First-principles data

FE BaTiO3 (tetragonal, P4mm, (001) orientation) contacted on both sides by VN(001) electrodes shorted together, 17 cation planes thick, ending in BaO, rock-salt VN strained to fit the film, abrupt single-domain model, planes counted from the interface that the polarization points away from | r2SCAN+rVV10 (remark: not checked against measurements) | layer-averaged cation Bader charge (cation layer 13) 1.56 e | layer-averaged cation Bader charge (cation layer 14) 2.29 e | layer-averaged cation Bader charge (cation layer 15) 1.57 e | layer-averaged cation Bader charge (cation layer 16) 2.27 e | layer-averaged cation Bader charge (cation layer 17) 1.55 e
gas-phase reaction AuMe3(vtms) → AuMe3 + SiMe3(vinyl), vtms: vinyltrimethylsilane | a collision-limit estimate on r2SCAN-D4//PBE0-D3(BJ) (remark: not checked against measurements; at the collision or kT/h limit) | log10 of the upper limit to the high-pressure-limit rate constant (s⁻¹) at 400 °C 13.1
reaction Mo(PhEt)2(g) + 16 H2O2(g) → Mo(s) + 16 CO2(g) + 26 H2(g), PhEt: ethylbenzene | rev-vdW-DF2 (remark: this method missed its lab check, putting depositions too far uphill) | electronic contribution to the reaction energy -39.66 eV | Gibbs reaction energy at 200 °C, all gases at 1 bar each -58.71 eV | Gibbs reaction energy at 300 °C, all gases at 1 bar each -61.66 eV | Gibbs reaction energy at 400 °C, all gases at 1 bar each -64.64 eV
moly disilicide (MoSi2) (I4/mmm, #139), C11b phase, sheared on the (110) plane in the [1-11] direction with the other stresses relaxed, hydrostatic pressure fixed at 8 GPa, stress and strain measured from the hydrostatically loaded state | DFT-r2SCAN | relative volume change at 1.4% shear strain 0.0 % | relative volume change at 3.5% shear strain 0.1 % | relative volume change at 7% shear strain 0.3 % | relative volume change at 10.5% shear strain 0.6 % | relative volume change at 14% shear strain 1.0 % | relative volume change at 17.5% shear strain 1.6 %
elemental silicon (Si), Ga–C defect pair (Ga(Si)–C(i)), minimum-energy configuration at every charge state | DFT-r2SCAN | algebraically smallest eigenvalue of P_ij, the elastic dipole tensor, in the 0 charge state (positive if the crystal expands) -4.1 eV | intermediate eigenvalue of the elastic dipole tensor in charge state 0 (positive for lattice expansion) 8.5 eV | P_1 in the 0 charge state (elastic dipole principal values ordered P_1 ≥ P_2 ≥ P_3, positive for dilatation of the crystal) 15.3 eV
the aqueous half-reaction [VOCl(OH)(H2O)3]⁺ + H⁺ + e⁻ ⇌ [VOCl(H2O)4]⁺ | PBE0-D3(BJ)/SMD//B3LYP-D4 with no outer waters (remark: the same calculation in ωB97M-V/SMD missed its lab check; the method's mean absolute error on like measurements is 0.38 V) | standard reduction potential on the SHE scale 1.46 V
amorphous InGaZnO4 generated with a cooling rate of 270 K/ps, O atom (bonded to 3 In; 2.83 Å from the defect) at an O vacancy (charge +2; the missing O was bonded to 3 In and 1 Ga; nearest metals In at 2.2 Å, In at 2.3 Å, Ga at 2.3 Å, In at 2.7 Å and In at 3.4 Å) | DFT-r2SCAN (remark: not checked against measurements; a learned potential made the glass; the structure isn't a minimum in HSE06; without the cell's charged background, about 0.2 eV higher per unit of positive charge; with the core hole its sign may differ) | initial-state O 1s binding energy relative to the average for oxygen in the defect-free film -0.25 eV | initial-state oxygen 1s core-electron binding energy minus that of the same atom without the defect 0.34 eV
bare (110) face of tungsten, reaction [C4H10N]* + MoCl5 → Cl* + [C4H10N]MoCl4* at a full inhibitor layer of butylamine (bound by BuNH2 → C4H10N* + ½ H2; 6.1 per nm²), less one molecule per cell,, 1.48 nm² slab cell, gas phase at 10 Pa | transition-state theory on optB88-vdW//r2SCAN+rVV10 (remark: not checked against measurements; from a constrained structure, not a true saddle; the rate leaves out the wait in a deeper state, so may be far too fast; the top may be a constrained point on the way into the layer; with estimated vibrations) | lg(k_rev/s⁻¹), T = 400 °C -0.3 | log10 of the reactive sticking coefficient at 400 °C -0.2